Computed values

- YNbSe4 [P2/m], molybdenum substituting for niobium (MoNb), 1 in 4: PET-MAD-S 1.6 (machine-learned potential) (remark: doubtful: it includes the strain energy of another functional's geometry) ΔE_sub 2.2 eV
- Ga2AsSb [P3m1], zinc substituting for gallium (ZnGa) (next to 3 As and 1 Sb), 1 in 18: PBE (remark: doubtful) ΔE_sub 0.2 eV